First-principles data

compound & space group & system & functional & remark & result \\
\hline
HfSTe & - & freestanding sheet, biaxial in-plane strain ε = +0.5% & PBEsol & doubtful & density of states within about 0.2 eV of the Fermi level 0.177 states/eV per atom \\
Mn2PI & P3m1 & - & r2SCAN & not the ground state & density of states within about 0.2 eV of the Fermi level 0.608 states/eV per atom; mean Fermi velocity 1.831 10⁵ m/s; spin polarisation near the Fermi level -73.25 %; largest spin moment on one atom 4.338 μB \\
SnCuO2 & P4/nmm & - & PBE+D3(BJ) & - & density of states within about 0.2 eV of the Fermi level 0.395 states/eV per atom \\
Ga₃SbN₄ & Amm2, no. 38 & fixed Ga₃AlN₄ cell & PBEsol & - & density of states within about 0.2 eV of the Fermi level 0.255 states/eV per atom \\
WMoRu5Ir & Amm2 & - & PBEsol & - & density of states within about 0.2 eV of the Fermi level 0.842 states/eV per atom \\
LiPdAl2 & Fm-3m & - & r2SCAN & - & density of states within about 0.2 eV of the Fermi level 0.214 states/eV per atom; mean Fermi velocity 11.25 10⁵ m/s \\
BiPt₂ & P4/nmm, no. 129 & (100) in-plane biaxial strain of +1% & r2SCAN+rVV10 & - & density of states within about 0.2 eV of the Fermi level 0.459 states/eV per atom \\
ZrCl & - & freestanding sheet, biaxial in-plane strain ε = +1.6% & PBEsol & doubtful & density of states within about 0.2 eV of the Fermi level 0.220 states/eV per atom \\